Relaxed structures from a DFT study of gaseous B(NH2)(NHtBu)2; name: aminobis(tert-butylamino)borane

They can include metastable forms and fragments. An ion may have rearranged or come apart. Learned potentials proposed many of the starting structures.

The neutral form of B(NH2)(NHtBu)2 (1 B, 8 C, 22 H and 3 N atoms, singlet), relaxed in ωB97X-D3(BJ):
34
pbc="F F F"
B 0.609 0.938 -0.038
N 1.459 1.945 0.533
H 2.104 1.78 1.281
H 1.499 2.878 0.164
C -1.594 1.554 -3.114
C -1.134 0.602 -2.002
C -0.612 -0.691 -2.655
C -2.335 0.297 -1.092
N -0.076 1.286 -1.253
H -0.757 1.797 -3.79
H -1.98 2.492 -2.685
H -2.394 1.098 -3.718
H -1.398 -1.177 -3.256
H -0.266 -1.421 -1.907
H 0.242 -0.465 -3.313
H -3.14 -0.197 -1.661
H -2.73 1.231 -0.665
H -2.055 -0.358 -0.255
H 0.236 2.131 -1.702
C 0.303 -2.268 2.026
C 0.911 -0.869 1.855
C 2.445 -0.996 1.884
C 0.423 0.023 3.008
N 0.446 -0.35 0.565
H 0.613 -2.719 2.981
H 0.631 -2.937 1.213
H -0.798 -2.216 2.012
H 2.787 -1.647 1.064
H 2.788 -1.426 2.839
H 2.938 -0.021 1.759
H 0.755 -0.378 3.979
H -0.677 0.071 3.006
H 0.8 1.05 2.911
H -0.043 -1.038 0.024

The cation of B(NH2)(NHtBu)2 (1 B, 8 C, 22 H and 3 N atoms, charge +1, doublet), relaxed in ωB97X-D3(BJ):
34
pbc="F F F"
B 0.331 0.128 0.124
N 1.564 0.665 0.512
H 1.945 1.516 0.145
H 2.153 0.224 1.194
C -1.837 2.713 -1.351
C -0.572 1.913 -1.723
C 0.68 2.767 -1.541
C -0.676 1.4 -3.173
N -0.575 0.721 -0.866
H -1.789 3.064 -0.31
H -2.749 2.11 -1.483
H -1.914 3.589 -2.012
H 0.609 3.637 -2.209
H 1.59 2.216 -1.819
H 0.764 3.15 -0.513
H -0.739 2.261 -3.854
H -1.58 0.787 -3.32
H 0.207 0.803 -3.445
H -1.429 0.194 -1.023
C 1.577 -2.644 1.119
C 0.251 -2.051 1.621
C 0.429 -1.332 2.968
C -0.799 -3.158 1.755
N -0.254 -1.084 0.622
H 1.942 -3.383 1.847
H 2.36 -1.883 0.992
H 1.435 -3.152 0.154
H 1.165 -0.517 2.919
H 0.778 -2.055 3.72
H -0.527 -0.91 3.313
H -0.469 -3.906 2.49
H -0.952 -3.677 0.795
H -1.762 -2.751 2.101
H -1.156 -1.354 0.251

The neutral form of B(NHtBu)2 (1 B, 8 C, 20 H and 2 N atoms, doublet), relaxed in ωB97X-D3(BJ):
31
pbc="F F F"
B 0.008 0.002 0.011
C 2.127 -1.925 0.418
C 0.813 -2.459 -0.153
C 0.253 -3.554 0.766
C 1.051 -3.03 -1.559
N -0.168 -1.369 -0.238
H 1.973 -1.498 1.421
H 2.544 -1.136 -0.224
H 2.862 -2.743 0.493
H 0.945 -4.409 0.834
H -0.71 -3.93 0.382
H 0.086 -3.156 1.778
H 1.455 -2.251 -2.224
H 1.76 -3.873 -1.533
H 0.107 -3.396 -1.996
H -1.074 -1.692 -0.56
C -1.243 3.187 -1.157
C -0.884 2.435 0.132
C 0.54 2.791 0.56
C -1.871 2.813 1.247
N -0.98 0.991 -0.118
H -1.214 4.278 -1.003
H -0.537 2.926 -1.961
H -2.259 2.921 -1.494
H 0.82 2.255 1.479
H 0.615 3.873 0.746
H 1.264 2.517 -0.223
H -2.901 2.538 0.965
H -1.618 2.282 2.178
H -1.853 3.897 1.445
H -1.91 0.713 -0.412

The cation of B(NHtBu)2 (1 B, 8 C, 20 H and 2 N atoms, charge +1, singlet), relaxed in ωB97X-D3(BJ):
31
pbc="F F F"
B -0.847 -0.272 -0.298
C 1.626 -1.218 -1.099
C 0.759 -2.22 -0.339
C 1.404 -2.62 0.989
C 0.437 -3.442 -1.198
N -0.546 -1.539 -0.018
H 1.841 -0.326 -0.489
H 1.147 -0.905 -2.041
H 2.589 -1.681 -1.356
H 2.354 -3.142 0.799
H 0.754 -3.304 1.557
H 1.613 -1.737 1.611
H -0.047 -3.148 -2.142
H 1.364 -3.983 -1.438
H -0.228 -4.139 -0.664
H -1.222 -2.119 0.468
C 0.073 3.098 -0.469
C -0.881 2.18 0.296
C -0.243 1.662 1.583
C -2.218 2.867 0.575
N -1.161 0.99 -0.584
H 0.289 3.995 0.13
H 1.025 2.59 -0.686
H -0.372 3.43 -1.42
H -0.917 0.975 2.119
H -0.026 2.505 2.254
H 0.711 1.148 1.381
H -2.699 3.196 -0.36
H -2.908 2.194 1.106
H -2.056 3.758 1.198
H -1.613 1.207 -1.465

The anion of B(NHtBu)2 (1 B, 8 C, 20 H and 2 N atoms, charge -1, singlet), relaxed in ωB97X-D3(BJ):
31
pbc="F F F"
B 0.334 0.122 -0.186
C 1.944 -2.471 0.879
C 0.786 -2.447 -0.138
C -0.088 -3.695 0.059
C 1.364 -2.453 -1.559
N -0.044 -1.26 0.051
H 1.546 -2.479 1.908
H 2.538 -1.552 0.754
H 2.595 -3.355 0.745
H 0.498 -4.619 -0.08
H -0.921 -3.695 -0.664
H -0.518 -3.713 1.076
H 1.91 -1.512 -1.722
H 2.036 -3.318 -1.71
H 0.548 -2.495 -2.299
H -0.808 -1.439 0.706
C -1.154 2.759 -1.311
C -0.825 2.433 0.159
C 0.488 3.126 0.545
C -1.956 2.951 1.06
N -0.696 0.991 0.353
H -1.242 3.848 -1.485
H -0.356 2.346 -1.948
H -2.103 2.277 -1.604
H 0.709 2.951 1.611
H 0.431 4.215 0.361
H 1.308 2.682 -0.039
H -2.914 2.466 0.8
H -1.735 2.729 2.117
H -2.087 4.042 0.949
H -1.59 0.567 0.613

The neutral form of B(NH2)(NHtBu) (1 B, 4 C, 12 H and 2 N atoms, doublet), relaxed in ωB97X-D3(BJ):
19
pbc="F F F"
B 0.562 -0.789 1.761
N 0.214 -1.292 3.029
H -0.735 -1.353 3.37
H 0.9 -1.627 3.681
C 1.465 0.218 -0.801
C -0.043 0.234 -0.546
C -0.569 1.675 -0.622
C -0.756 -0.638 -1.59
N -0.324 -0.303 0.792
H 1.863 -0.806 -0.742
H 1.996 0.83 -0.056
H 1.678 0.621 -1.803
H -0.405 2.105 -1.624
H -0.059 2.308 0.12
H -1.651 1.706 -0.414
H -1.843 -0.659 -1.404
H -0.382 -1.673 -1.545
H -0.595 -0.25 -2.609
H -1.316 -0.307 1.003

The cation of B(NH2)(NHtBu) (1 B, 4 C, 12 H and 2 N atoms, charge +1, singlet), relaxed in ωB97X-D3(BJ):
19
pbc="F F F"
B -0.105 -0.53 1.851
N 0.528 -1.067 2.903
H 0.523 -2.061 3.097
H 1.047 -0.511 3.572
C 1.286 -0.265 -0.511
C -0.16 0.224 -0.554
C -0.239 1.723 -0.843
C -1 -0.588 -1.54
N -0.748 0.003 0.822
H 1.342 -1.341 -0.274
H 1.883 0.303 0.222
H 1.755 -0.123 -1.494
H 0.163 1.925 -1.847
H 0.347 2.302 -0.114
H -1.281 2.078 -0.823
H -2.052 -0.265 -1.528
H -0.957 -1.663 -1.31
H -0.616 -0.439 -2.56
H -1.714 0.296 0.929

The anion of B(NH2)(NHtBu) (1 B, 4 C, 12 H and 2 N atoms, charge -1, singlet), relaxed in ωB97X-D3(BJ):
19
pbc="F F F"
B 0.528 -1.301 1.523
N -0.035 -1.518 2.842
H -0.65 -0.842 3.301
H 0.348 -2.197 3.471
C 1.502 0.362 -0.89
C 0.023 0.273 -0.497
C -0.626 1.658 -0.646
C -0.689 -0.726 -1.43
N -0.091 -0.148 0.896
H 1.982 -0.609 -0.696
H 2.015 1.113 -0.267
H 1.612 0.639 -1.955
H -0.559 2.019 -1.687
H -0.125 2.386 0.013
H -1.694 1.62 -0.367
H -1.759 -0.797 -1.166
H -0.241 -1.722 -1.286
H -0.606 -0.432 -2.493
H -0.938 0.222 1.335
